Relaxed structures from a DFT study of TaF5 adsorbed on Al-terminated Al3Ta(110) precovered with 3.6 CH3CH(CH2)CH3 per nm²

They can include metastable forms and reference structures, such as a clean host or a free molecule. Learned potentials proposed many of the starting structures, and made any amorphous part.

A slab (Al66C20F5H45Ta19), relaxed in rev-vdW-DF2 with the first 48 atoms held:
155
Lattice="10.8783 0 0 -2.7196 12.8247 0 0 0 30" pbc="T T F"
Al 1.36 2.138 6
Al 4.079 2.138 6
Al 6.799 2.138 6
Al 9.518 2.138 6
Al -1.36 6.412 6
Al 1.36 6.412 6
Al 4.079 6.412 6
Al 6.799 6.412 6
Al -1.36 10.687 6
Al 1.36 10.687 6
Al 4.079 10.687 6
Al 6.799 10.687 6
Al 0 0 7.36
Ta 2.72 0 7.36
Al 5.439 0 7.36
Ta 8.159 0 7.36
Ta 0 4.275 7.36
Al 2.72 4.275 7.36
Ta 5.439 4.275 7.36
Al 8.159 4.275 7.36
Al 0 8.55 7.36
Ta 2.72 8.55 7.36
Al 5.439 8.55 7.36
Ta 8.159 8.55 7.36
Al 1.36 2.138 8.72
Al 4.079 2.138 8.72
Al 6.799 2.138 8.72
Al 9.518 2.138 8.72
Al -1.36 6.412 8.72
Al 1.36 6.412 8.72
Al 4.079 6.412 8.72
Al 6.799 6.412 8.72
Al -1.36 10.687 8.72
Al 1.36 10.687 8.72
Al 4.079 10.687 8.72
Al 6.799 10.687 8.72
Ta 0 0 10.079
Al 2.72 0 10.079
Ta 5.439 0 10.079
Al 8.159 0 10.079
Al 0 4.275 10.079
Ta 2.72 4.275 10.079
Al 5.439 4.275 10.079
Ta 8.159 4.275 10.079
Ta 0 8.55 10.079
Al 2.72 8.55 10.079
Ta 5.439 8.55 10.079
Al 8.159 8.55 10.079
Al 4.095 2.127 11.369
Al 6.834 2.123 11.397
Al 1.379 2.151 11.351
Al 1.376 6.431 11.375
Al 6.783 6.408 11.414
Al 1.336 10.69 11.365
Al 6.79 10.69 11.375
Al 9.544 2.144 11.499
Al -1.362 6.419 11.518
Al -1.382 10.679 11.495
Al 4.049 10.703 11.471
Al 4.085 6.415 11.619
Ta 2.722 0.007 12.736
Ta 0.091 4.298 12.748
Ta 8.083 8.55 12.732
Ta 5.461 12.814 12.743
Ta 5.506 4.152 12.807
Ta 2.643 8.608 12.791
Al 5.375 8.65 12.888
Al 2.74 12.802 12.923
Al 2.792 4.325 12.968
Al -0.101 8.557 13.007
Al -2.716 12.817 13.008
Al 8.264 4.283 13.067
Al 1.355 2.145 13.93
Al 4.006 1.992 14.013
Al 1.38 6.446 13.959
Al 6.716 6.436 14.038
Al 1.292 10.697 13.971
Al 6.785 10.679 13.987
Al 6.937 2.045 14.069
Al 9.631 2.152 14.365
Al -1.399 10.708 14.357
Al 4.044 10.806 14.371
Al 9.479 6.522 14.455
F 5.395 7.149 15.12
Al 3.634 7.801 15.212
Ta 5.296 4.085 15.469
F 4.108 2.438 15.823
F 6.633 2.535 15.869
F 3.783 5.119 15.994
H 1.242 3.634 16.06
F 6.688 5.222 16.117
H 2.715 12.115 16.076
H 2.748 0.126 16.228
H 7.818 0.036 16.325
C 3.544 11.398 16.252
C 9.811 1.888 16.371
C -0.921 6.695 16.437
C -1.438 10.631 16.367
H 10.327 0.912 16.494
H -0.478 7.707 16.547
H -0.085 5.987 16.587
H 7.429 7.773 16.596
H -1.723 9.584 16.56
H 8.778 1.72 16.715
H 0.71 10.553 16.672
H 6.176 10.599 16.707
H -2.287 11.241 16.729
H 3.106 10.586 16.857
H 1.601 2.166 17.025
C 1.069 3.131 17.028
C 4.642 12.139 17.028
H 9.946 3.898 17.135
C 3.808 8.027 17.173
C -0.183 10.996 17.173
C 0.006 12.508 17.237
C -0.422 2.931 17.296
H 4.369 8.972 17.262
H 8.438 5.482 17.354
H 4.536 7.246 17.464
C 5.758 11.222 17.522
H 1.943 6.012 17.597
C 8.915 6.454 17.551
C 7.816 7.521 17.596
H 1.754 8.497 17.722
H 1.879 0.132 17.783
H 1.543 3.762 17.796
H 0.933 12.787 17.759
H 6.03 0.842 17.851
H 6.588 11.807 17.949
H 8.196 8.453 18.044
C 6.773 0.109 18.201
H 6.966 7.184 18.21
C 2.64 8.004 18.168
H 5.399 10.531 18.302
C 2.265 6.559 18.494
H -0.312 9.324 18.581
C -0.24 10.421 18.593
H 7.558 0.654 18.75
C 10.241 2.527 18.763
H 3.141 6.029 18.907
C -1.313 6.343 18.935
H 3.553 12.258 18.914
H -0.179 1.543 18.961
H 9.169 2.453 19.001
H -0.578 5.528 18.969
H -1.126 10.811 19.121
H 1.457 6.509 19.236
H -0.798 7.277 19.208
H 0.653 10.699 19.176
H 3.21 9.815 19.26
H -0.184 3.255 19.455
C 2.994 8.754 19.457
H 8.802 6.144 19.706
H 3.89 8.31 19.922
H 2.172 8.706 20.19

A slab (Al66C20F5H45Ta19), relaxed in rev-vdW-DF2 with the first 48 atoms held:
155
Lattice="10.8783 0 0 -2.7196 12.8247 0 0 0 30" pbc="T T F"
Al 1.36 2.138 6
Al 4.079 2.138 6
Al 6.799 2.138 6
Al 9.518 2.138 6
Al -1.36 6.412 6
Al 1.36 6.412 6
Al 4.079 6.412 6
Al 6.799 6.412 6
Al -1.36 10.687 6
Al 1.36 10.687 6
Al 4.079 10.687 6
Al 6.799 10.687 6
Al 0 0 7.36
Ta 2.72 0 7.36
Al 5.439 0 7.36
Ta 8.159 0 7.36
Ta 0 4.275 7.36
Al 2.72 4.275 7.36
Ta 5.439 4.275 7.36
Al 8.159 4.275 7.36
Al 0 8.55 7.36
Ta 2.72 8.55 7.36
Al 5.439 8.55 7.36
Ta 8.159 8.55 7.36
Al 1.36 2.138 8.72
Al 4.079 2.138 8.72
Al 6.799 2.138 8.72
Al 9.518 2.138 8.72
Al -1.36 6.412 8.72
Al 1.36 6.412 8.72
Al 4.079 6.412 8.72
Al 6.799 6.412 8.72
Al -1.36 10.687 8.72
Al 1.36 10.687 8.72
Al 4.079 10.687 8.72
Al 6.799 10.687 8.72
Ta 0 0 10.079
Al 2.72 0 10.079
Ta 5.439 0 10.079
Al 8.159 0 10.079
Al 0 4.275 10.079
Ta 2.72 4.275 10.079
Al 5.439 4.275 10.079
Ta 8.159 4.275 10.079
Ta 0 8.55 10.079
Al 2.72 8.55 10.079
Ta 5.439 8.55 10.079
Al 8.159 8.55 10.079
Al 4.086 6.402 11.338
Al 1.361 2.139 11.373
Al 6.8 2.143 11.362
Al 1.363 6.413 11.405
Al 1.346 10.69 11.373
Al 4.073 10.69 11.4
Al 6.793 10.684 11.369
Al 4.082 2.124 11.495
Al 9.515 2.157 11.502
Al -1.343 6.423 11.481
Al 6.801 6.406 11.496
Al -1.378 10.688 11.488
Ta 8.142 -0.001 12.741
Ta 5.453 4.243 12.734
Ta 0.049 4.291 12.745
Ta 8.139 8.546 12.744
Ta -0.02 12.811 12.713
Ta 2.718 8.573 12.848
Al 5.412 0.027 12.974
Al 10.863 0.008 12.997
Al 2.76 4.191 13.022
Al 8.192 4.351 13.029
Al 5.467 8.523 13.002
Al -0.046 8.551 12.993
Al 4.162 6.358 13.902
Al 1.346 2.121 13.973
Al 6.796 2.15 13.959
Al 6.806 10.676 13.961
Al 1.275 10.774 14.007
Al 1.396 6.34 14.076
Al 4.162 10.77 14.075
Al 9.521 2.17 14.342
Al -1.441 10.696 14.334
Al 4.079 2.062 14.384
Al -1.302 6.396 14.358
Al 6.779 6.37 14.364
Ta 2.76 8.722 15.708
F 2.027 6.71 15.758
F 1.469 10.406 15.767
F 3.97 10.378 15.905
H 6.095 0.228 16.138
H 3.991 5.215 16.168
C 9.029 2.411 16.301
C -0.979 6.968 16.292
H -0.142 7.683 16.297
F 4.371 7.935 16.264
H 7.194 9.349 16.324
C -1.568 11.227 16.294
H -2.245 12.102 16.268
H 3.097 0.863 16.362
C 3.758 1.753 16.362
H 7.925 2.375 16.402
C 6.726 6.12 16.385
H 9.006 7.606 16.413
H 0.77 1.469 16.451
H 9.315 3.451 16.544
H 6.167 4.043 16.454
H -0.57 11.634 16.532
H 7.785 5.998 16.634
H 3.114 2.594 16.682
H 0.788 4.779 16.817
H 6.426 7.085 16.826
H 9.434 0.409 17.013
C 5.624 0.227 17.137
C 5.98 4.957 17.055
C 4.471 5.145 17.16
H 2.221 12.19 17.184
C 9.643 1.45 17.333
F 1.706 8.57 17.293
H -1.408 9.353 17.34
C 7.39 9.886 17.269
H 6.747 10.785 17.292
C 4.865 1.524 17.403
C 0.277 1.642 17.426
H 5.586 2.358 17.355
H 9.269 5.233 17.42
C -2.015 10.27 17.405
C -0.865 6.042 17.521
H 0.517 2.668 17.737
H 4.002 4.295 17.677
C 0.49 5.359 17.706
H 4.225 6.058 17.723
H 6.424 0.061 17.876
H 1.28 6.091 17.92
H 0.743 0.948 18.14
H 7.06 9.226 18.088
H 7.611 4.471 18.446
C 6.541 4.72 18.468
H 0.438 4.666 18.561
H 7.92 1.539 18.684
C 9.014 1.649 18.719
H 8.651 7.254 18.738
C 4.271 1.494 18.818
C -1.217 6.821 18.797
C -1.757 10.87 18.795
H 3.556 0.659 18.913
H -0.704 11.171 18.907
H 6.013 3.901 18.98
H -0.499 7.642 18.953
H -2.388 11.758 18.964
H 3.73 2.424 19.052
H 9.237 2.659 19.1
H 6.418 5.63 19.078
H 9.41 0.92 19.445
H 5.055 1.354 19.58
H -1.987 10.139 19.587
H -1.181 6.165 19.683

A slab (Al66C20F5H45Ta19), relaxed in rev-vdW-DF2 with the first 48 atoms held:
155
Lattice="10.8783 0 0 -2.7196 12.8247 0 0 0 30" pbc="T T F"
Al 1.36 2.138 6
Al 4.079 2.138 6
Al 6.799 2.138 6
Al 9.518 2.138 6
Al -1.36 6.412 6
Al 1.36 6.412 6
Al 4.079 6.412 6
Al 6.799 6.412 6
Al -1.36 10.687 6
Al 1.36 10.687 6
Al 4.079 10.687 6
Al 6.799 10.687 6
Al 0 0 7.36
Ta 2.72 0 7.36
Al 5.439 0 7.36
Ta 8.159 0 7.36
Ta 0 4.275 7.36
Al 2.72 4.275 7.36
Ta 5.439 4.275 7.36
Al 8.159 4.275 7.36
Al 0 8.55 7.36
Ta 2.72 8.55 7.36
Al 5.439 8.55 7.36
Ta 8.159 8.55 7.36
Al 1.36 2.138 8.72
Al 4.079 2.138 8.72
Al 6.799 2.138 8.72
Al 9.518 2.138 8.72
Al -1.36 6.412 8.72
Al 1.36 6.412 8.72
Al 4.079 6.412 8.72
Al 6.799 6.412 8.72
Al -1.36 10.687 8.72
Al 1.36 10.687 8.72
Al 4.079 10.687 8.72
Al 6.799 10.687 8.72
Ta 0 0 10.079
Al 2.72 0 10.079
Ta 5.439 0 10.079
Al 8.159 0 10.079
Al 0 4.275 10.079
Ta 2.72 4.275 10.079
Al 5.439 4.275 10.079
Ta 8.159 4.275 10.079
Ta 0 8.55 10.079
Al 2.72 8.55 10.079
Ta 5.439 8.55 10.079
Al 8.159 8.55 10.079
Al 4.096 2.125 11.37
Al 6.833 2.123 11.394
Al 1.381 2.153 11.355
Al 1.377 6.435 11.371
Al 6.784 6.41 11.413
Al 1.336 10.688 11.364
Al 6.792 10.689 11.374
Al 9.541 2.149 11.505
Al -1.356 6.424 11.509
Al -1.384 10.684 11.502
Al 4.051 10.701 11.473
Al 4.085 6.413 11.622
Ta 2.722 0.005 12.73
Ta 0.094 4.305 12.738
Ta 8.09 8.548 12.741
Ta 5.46 12.816 12.75
Ta 5.505 4.153 12.803
Ta 2.648 8.605 12.802
Al 5.379 8.643 12.891
Al 2.739 12.803 12.919
Al 2.79 4.309 12.96
Al 8.263 4.274 13.028
Al -0.097 8.558 13.02
Al -2.719 12.82 13.022
Al 1.334 2.135 13.933
Al 3.986 1.989 14.017
Al 1.394 6.439 13.952
Al 6.722 6.428 14.042
Al 1.286 10.699 13.964
Al 6.786 10.674 13.983
Al 6.924 2.043 14.067
Al 9.617 2.184 14.394
Al 9.491 6.47 14.412
Al -1.404 10.718 14.376
Al 4.049 10.8 14.361
F 5.416 7.178 15.122
Al 3.631 7.759 15.254
Ta 5.284 4.097 15.454
F 4.06 2.472 15.818
F 6.569 2.516 15.857
F 3.774 5.169 15.929
H 1.354 3.136 16.149
F 6.69 5.224 16.108
H 2.646 12.025 16.073
C 3.542 11.387 16.234
H 7.726 0.134 16.334
C -1.616 11.211 16.33
H -2.252 12.117 16.277
C 9.501 2.486 16.403
C -0.84 6.641 16.368
H -0.336 7.627 16.432
H 9.269 3.567 16.498
H -0.045 5.886 16.515
H 7.57 7.838 16.522
H 0.748 9.738 16.453
H 0.285 12.214 16.562
H 6.181 10.75 16.735
H 8.606 1.955 16.758
H 3.187 10.54 16.839
H 8.66 10.447 16.852
C 4.57 12.208 17.023
H 0.12 1.101 17.101
C -0.35 11.512 17.143
C 0.985 3.066 17.19
C 3.812 7.935 17.23
C -0.21 2.129 17.337
H 8.479 5.572 17.404
H 4.244 8.942 17.359
C 0.438 10.233 17.395
H 0.701 4.09 17.48
C 9.023 6.523 17.522
H 4.651 7.249 17.458
C 8.004 7.664 17.52
C 5.716 11.344 17.545
H 2.272 5.636 17.73
H 5.798 0.781 17.797
H 1.833 2.755 17.82
H 8.487 8.605 17.832
H 1.733 8.054 17.873
H -0.183 9.508 17.947
H 1.343 10.425 17.987
H 6.512 11.955 17.999
C 6.605 0.133 18.174
H 7.178 7.467 18.22
C 2.702 7.71 18.274
H 5.361 10.629 18.306
H 1.55 0.314 18.36
C -0.66 12.176 18.491
C 2.558 6.225 18.611
H 7.314 0.764 18.733
C 10.206 2.143 18.801
H -0.471 5.603 18.948
C -1.149 6.467 18.883
H 3.439 12.242 18.884
H 9.407 1.408 18.975
H 3.517 5.824 18.982
H 9.81 3.138 19.064
H -0.55 7.377 19.053
H -1.314 11.528 19.099
H 0.265 12.357 19.062
H 3.068 9.586 19.349
H 1.801 6.066 19.392
H 0.156 1.916 19.491
C 2.988 8.506 19.553
H 8.997 6.386 19.703
H 3.942 8.181 20.001
H 2.195 8.361 20.304

A slab (Al66C20F5H45Ta19), relaxed in rev-vdW-DF2 with the first 48 atoms held:
155
Lattice="10.8783 0 0 -2.7196 12.8247 0 0 0 30" pbc="T T F"
Al 1.36 2.138 6
Al 4.079 2.138 6
Al 6.799 2.138 6
Al 9.518 2.138 6
Al -1.36 6.412 6
Al 1.36 6.412 6
Al 4.079 6.412 6
Al 6.799 6.412 6
Al -1.36 10.687 6
Al 1.36 10.687 6
Al 4.079 10.687 6
Al 6.799 10.687 6
Al 0 0 7.36
Ta 2.72 0 7.36
Al 5.439 0 7.36
Ta 8.159 0 7.36
Ta 0 4.275 7.36
Al 2.72 4.275 7.36
Ta 5.439 4.275 7.36
Al 8.159 4.275 7.36
Al 0 8.55 7.36
Ta 2.72 8.55 7.36
Al 5.439 8.55 7.36
Ta 8.159 8.55 7.36
Al 1.36 2.138 8.72
Al 4.079 2.138 8.72
Al 6.799 2.138 8.72
Al 9.518 2.138 8.72
Al -1.36 6.412 8.72
Al 1.36 6.412 8.72
Al 4.079 6.412 8.72
Al 6.799 6.412 8.72
Al -1.36 10.687 8.72
Al 1.36 10.687 8.72
Al 4.079 10.687 8.72
Al 6.799 10.687 8.72
Ta 0 0 10.079
Al 2.72 0 10.079
Ta 5.439 0 10.079
Al 8.159 0 10.079
Al 0 4.275 10.079
Ta 2.72 4.275 10.079
Al 5.439 4.275 10.079
Ta 8.159 4.275 10.079
Ta 0 8.55 10.079
Al 2.72 8.55 10.079
Ta 5.439 8.55 10.079
Al 8.159 8.55 10.079
Al 9.512 6.416 11.338
Al 1.359 2.138 11.38
Al 4.074 2.137 11.391
Al 6.796 2.131 11.43
Al 9.523 2.129 11.444
Al 4.067 6.41 11.419
Al 1.373 10.689 11.367
Al 6.797 10.691 11.362
Al 1.35 6.433 11.503
Al 6.793 6.408 11.482
Al -1.35 10.682 11.472
Al 4.091 10.691 11.502
Ta -0.018 4.304 12.722
Ta 8.16 8.56 12.734
Ta 0.01 12.82 12.713
Ta 8.184 0.016 12.752
Ta 2.72 8.565 12.76
Ta 5.376 4.246 12.882
Al -2.704 12.781 12.892
Al 8.157 4.265 12.968
Al -0.006 8.581 13.001
Al 2.763 12.809 12.953
Al 2.644 4.337 13.079
Al 5.444 8.539 13.051
Al -1.349 6.428 13.908
Al 3.972 1.94 14.031
Al 1.28 2.103 14.031
Al 1.359 10.687 13.969
Al 6.777 10.69 13.961
Al 4.052 6.501 14.116
Al 9.576 2.101 14.163
Al 6.868 2.164 14.152
Al 6.859 6.414 14.275
Al -1.351 10.763 14.319
Al 1.316 6.514 14.395
Al 4.094 10.755 14.365
Ta 4.81 4.06 15.724
F 6.573 2.816 15.845
H 0.95 1.348 15.946
C -0.056 1.843 15.909
F 4.227 2.062 15.865
F 4.412 6.098 15.91
F 2.928 4.1 16.011
H 5.817 8.609 16.082
H 6.916 0.356 16.187
H 8.447 5.827 16.197
C 7.457 6.33 16.224
C -1.909 11.089 16.241
H 8.184 11.863 16.156
H 10.202 1.022 16.32
H 0.402 3.909 16.314
C 0.717 6.75 16.342
H 8.306 8.3 16.292
C 3.607 11.099 16.311
H 8.79 3.662 16.43
H 0.195 7.729 16.356
H 2.503 11.081 16.359
H -0.068 5.989 16.51
H 3.105 8.082 16.541
H 0.623 10.103 16.622
H 8.458 10.192 16.626
H 6.209 11.83 16.815
C -0.031 3.053 16.863
H 6.852 5.685 16.875
C 7.625 7.688 16.916
H 3.925 10.219 16.897
H -0.334 12.43 16.891
C 4.108 12.394 16.965
C 6.297 8.424 17.059
C 9.431 3.424 17.293
C -0.879 11.545 17.282
H 2.324 5.779 17.41
F 5.479 4.295 17.499
C 1.718 6.692 17.517
C 2.653 7.898 17.526
H 4.847 0.248 17.6
H 6.43 9.397 17.557
C 0.125 10.434 17.551
C 5.495 12.198 17.569
H 5.595 7.827 17.661
H 1.86 2.441 17.788
H 8.951 2.59 17.833
H 2.103 8.806 17.81
C 5.851 0.093 18.025
H 8.609 0.312 17.988
H 9.426 4.3 17.959
H -0.389 9.551 17.967
C 0.856 2.78 18.084
H 9.231 7 18.228
C 8.261 7.508 18.298
H 3.466 7.761 18.255
H 0.907 10.743 18.261
H 6.194 1.055 18.44
H 5.461 11.454 18.383
H -2.349 12.693 18.431
C -1.57 11.937 18.596
H 0.408 2.007 18.727
H 0.975 3.69 18.69
H 8.418 8.479 18.798
H 0.299 5.764 18.916
C 1.004 6.607 18.873
H 7.604 6.901 18.943
H 3.045 12.197 18.855
H -2.054 11.053 19.044
H 0.439 7.529 19.078
H -0.849 12.336 19.327
H 1.736 6.476 19.687

A slab (Al66C20F5H45Ta19), relaxed in rev-vdW-DF2 with the first 48 atoms held:
155
Lattice="10.8783 0 0 -2.7196 12.8247 0 0 0 30" pbc="T T F"
Al 1.36 2.138 6
Al 4.079 2.138 6
Al 6.799 2.138 6
Al 9.518 2.138 6
Al -1.36 6.412 6
Al 1.36 6.412 6
Al 4.079 6.412 6
Al 6.799 6.412 6
Al -1.36 10.687 6
Al 1.36 10.687 6
Al 4.079 10.687 6
Al 6.799 10.687 6
Al 0 0 7.36
Ta 2.72 0 7.36
Al 5.439 0 7.36
Ta 8.159 0 7.36
Ta 0 4.275 7.36
Al 2.72 4.275 7.36
Ta 5.439 4.275 7.36
Al 8.159 4.275 7.36
Al 0 8.55 7.36
Ta 2.72 8.55 7.36
Al 5.439 8.55 7.36
Ta 8.159 8.55 7.36
Al 1.36 2.138 8.72
Al 4.079 2.138 8.72
Al 6.799 2.138 8.72
Al 9.518 2.138 8.72
Al -1.36 6.412 8.72
Al 1.36 6.412 8.72
Al 4.079 6.412 8.72
Al 6.799 6.412 8.72
Al -1.36 10.687 8.72
Al 1.36 10.687 8.72
Al 4.079 10.687 8.72
Al 6.799 10.687 8.72
Ta 0 0 10.079
Al 2.72 0 10.079
Ta 5.439 0 10.079
Al 8.159 0 10.079
Al 0 4.275 10.079
Ta 2.72 4.275 10.079
Al 5.439 4.275 10.079
Ta 8.159 4.275 10.079
Ta 0 8.55 10.079
Al 2.72 8.55 10.079
Ta 5.439 8.55 10.079
Al 8.159 8.55 10.079
Al 6.809 10.693 11.347
Al 4.08 2.137 11.377
Al 6.807 2.119 11.361
Al 4.066 6.433 11.416
Al 9.505 6.414 11.365
Al 1.358 10.684 11.391
Al 9.527 2.127 11.489
Al 1.382 2.153 11.477
Al 1.348 6.414 11.515
Al 6.785 6.428 11.463
Al -1.365 10.707 11.504
Al 4.068 10.683 11.472
Ta 2.765 0.016 12.738
Ta -0.02 4.259 12.741
Ta 2.693 8.547 12.725
Ta 8.145 8.55 12.749
Ta 5.468 12.784 12.724
Ta 5.437 4.271 12.85
Al 5.406 8.662 12.862
Al 0.039 0.107 13.026
Al 8.185 4.208 12.964
Al 2.666 4.291 13.007
Al -0.01 8.545 13.044
Al 2.762 12.733 13.021
Al -1.347 6.394 13.941
Al 4.074 2.029 14.013
Al 6.935 1.992 13.98
Al 1.339 10.681 14.004
Al 6.821 10.716 13.955
Al 3.998 6.555 14.08
Al 6.856 6.526 14.217
Al 4.071 10.626 14.348
Al -1.358 10.719 14.33
Al 1.41 2.149 14.379
Al 9.583 2.179 14.413
Al 1.321 6.404 14.417
F 5.369 7.177 15.203
Ta 5.565 4.132 15.473
F 4.424 2.468 15.795
F 6.858 2.612 15.766
F 6.982 5.469 15.923
F 4.125 5.116 16.24
C -2.054 11.113 16.223
H 7.724 11.275 16.216
C 1.667 2.694 16.326
H 2.489 3.425 16.293
C 4.34 10.21 16.306
H 3.302 12.769 16.333
H 10.159 0.799 16.413
H 8.438 1.041 16.359
C 9.39 1.595 16.377
H -0.038 5.488 16.356
C 0.66 6.348 16.352
H 8.673 8.295 16.353
H 5.122 9.428 16.354
H -1.631 12.113 16.424
H 3.066 0.246 16.533
H 0.774 3.325 16.478
H 0.021 7.247 16.466
H 0.148 9.372 16.597
H 3.407 9.699 16.607
H 3.189 7.459 16.789
H 8.667 4.293 17.005
H 5.552 11.863 16.987
H 7.294 9.011 17.212
C 8.381 8.839 17.268
C 4.635 11.33 17.305
C 3.481 12.329 17.33
C -1.727 10.156 17.379
C 3.004 0.779 17.496
C 1.842 1.772 17.55
H 2.128 5.286 17.506
C -0.225 9.904 17.491
H 0.923 1.171 17.646
C 1.568 6.23 17.591
H 0.34 10.842 17.579
H 2.551 11.82 17.637
H 3.967 1.277 17.664
C 9.487 2.391 17.695
C 2.577 7.369 17.698
H -0.379 2.802 17.762
C 8.558 3.594 17.846
H 2.069 8.335 17.85
H 7.502 3.29 17.925
H 6.375 0.333 18.035
H 8.578 8.182 18.13
H 2.884 0.032 18.296
H -2.051 10.651 18.318
H 0.011 9.281 18.367
H 3.265 7.217 18.546
H 5.728 10.057 18.712
C 4.884 10.764 18.71
H 9.977 0.577 18.836
C 1.993 2.599 18.838
H 2.915 3.204 18.792
H 8.802 4.144 18.769
H -0.005 5.322 18.814
H 8.273 1.075 18.942
C 9.308 1.451 18.896
C 0.719 6.15 18.866
H 1.153 3.29 18.997
H 0.146 7.08 19.015
H 3.993 10.22 19.066
H 5.107 11.563 19.435
H 2.065 1.943 19.721
H 9.516 1.975 19.843
H 1.35 5.996 19.756

A slab (Al66C20F5H45Ta19), relaxed in rev-vdW-DF2 with the first 48 atoms held:
155
Lattice="10.8783 0 0 -2.7196 12.8247 0 0 0 30" pbc="T T F"
Al 1.36 2.138 6
Al 4.079 2.138 6
Al 6.799 2.138 6
Al 9.518 2.138 6
Al -1.36 6.412 6
Al 1.36 6.412 6
Al 4.079 6.412 6
Al 6.799 6.412 6
Al -1.36 10.687 6
Al 1.36 10.687 6
Al 4.079 10.687 6
Al 6.799 10.687 6
Al 0 0 7.36
Ta 2.72 0 7.36
Al 5.439 0 7.36
Ta 8.159 0 7.36
Ta 0 4.275 7.36
Al 2.72 4.275 7.36
Ta 5.439 4.275 7.36
Al 8.159 4.275 7.36
Al 0 8.55 7.36
Ta 2.72 8.55 7.36
Al 5.439 8.55 7.36
Ta 8.159 8.55 7.36
Al 1.36 2.138 8.72
Al 4.079 2.138 8.72
Al 6.799 2.138 8.72
Al 9.518 2.138 8.72
Al -1.36 6.412 8.72
Al 1.36 6.412 8.72
Al 4.079 6.412 8.72
Al 6.799 6.412 8.72
Al -1.36 10.687 8.72
Al 1.36 10.687 8.72
Al 4.079 10.687 8.72
Al 6.799 10.687 8.72
Ta 0 0 10.079
Al 2.72 0 10.079
Ta 5.439 0 10.079
Al 8.159 0 10.079
Al 0 4.275 10.079
Ta 2.72 4.275 10.079
Al 5.439 4.275 10.079
Ta 8.159 4.275 10.079
Ta 0 8.55 10.079
Al 2.72 8.55 10.079
Ta 5.439 8.55 10.079
Al 8.159 8.55 10.079
Al 1.365 2.135 11.376
Al 6.802 2.136 11.361
Al -1.358 6.417 11.377
Al 1.358 6.415 11.416
Al 4.077 6.404 11.398
Al 1.355 10.693 11.359
Al 6.792 10.688 11.368
Al 4.088 2.128 11.49
Al 9.524 2.138 11.492
Al 6.8 6.407 11.493
Al -1.367 10.696 11.495
Al 4.073 10.691 11.489
Ta 8.155 0.009 12.742
Ta 0.002 12.82 12.741
Ta 0.021 4.284 12.771
Ta 5.448 4.26 12.753
Ta 2.699 8.559 12.763
Ta 8.15 8.551 12.75
Al 5.438 0.003 12.966
Al 2.746 4.227 13.022
Al 8.173 4.296 12.989
Al 5.429 8.529 13.047
Al -0.024 8.604 12.992
Al -2.719 12.822 13.001
Al 1.378 2.123 13.989
Al 6.813 2.142 13.958
Al 1.38 6.419 14.04
Al 4.072 6.381 14.022
Al -1.329 6.457 13.992
Al 1.336 10.707 13.958
Al 6.781 10.689 13.966
Al 4.076 2.105 14.324
Al 9.536 2.153 14.334
Al 6.8 6.392 14.318
Al -1.386 10.684 14.347
Al 4.08 10.69 14.324
H 0.381 8.87 16.227
C 4.447 1.927 16.309
C 9.549 1.902 16.339
H 2.736 4.104 16.304
H -0.464 4.537 16.317
H 8.408 6.11 16.346
C 7.306 6.223 16.281
C 3.709 10.858 16.311
H 9.597 0.8 16.429
H 5.37 1.32 16.401
H 5.232 3.933 16.412
H 4.838 7.597 16.433
C -1.449 10.952 16.353
H 2.657 11.196 16.38
H 6.462 10.889 16.517
H -1.841 11.983 16.471
H 4.746 12.737 16.531
H 0.754 2.386 16.649
H 0.657 11.362 16.558
H 6.899 5.268 16.665
H 7.193 8.337 16.725
H 3.718 9.842 16.747
H 3.645 1.323 16.779
H 8.561 2.193 16.752
H 8.678 10.276 16.801
C 4.618 3.263 17.048
C -0.128 10.809 17.121
C 4.585 11.816 17.126
C -0.218 2.547 17.174
C 6.885 7.382 17.198
C 0.295 9.341 17.222
C 3.265 3.939 17.261
C -0.433 4.053 17.308
C 5.367 7.407 17.385
C 5.945 11.206 17.442
H 1.266 9.231 17.73
H 9.484 4.253 17.812
H 3.367 4.916 17.759
H 5.015 6.44 17.779
H -0.456 8.771 17.793
H 2.619 3.307 17.892
H 0.365 4.531 17.896
H 6.608 11.909 17.966
H 5.055 8.19 18.094
H 5.834 10.308 18.072
H 6.36 2.666 18.23
H 2.885 12.669 18.239
C 5.354 3.089 18.382
H 8.678 7.273 18.445
C 3.876 12.232 18.423
H -0.428 12.52 18.448
H 0.086 0.811 18.474
C -0.205 11.444 18.514
C -0.104 1.893 18.556
C 7.583 7.288 18.561
H 7.202 0.196 18.918
H 5.473 4.052 18.907
H 4.8 2.408 19.05
H 9.838 2.029 19.121
H 0.713 2.337 19.148
H 7.289 6.361 19.081
H -1.005 10.97 19.108
H 0.742 11.325 19.066
H 3.743 11.352 19.076
H 7.319 8.14 19.209
F 6.145 12.21 20.703
F 7.706 1.722 20.815
F 5.458 0.405 21.034
Ta 4.524 12.817 21.426
F 4.001 11.007 21.566
F 7.509 0.305 23.224
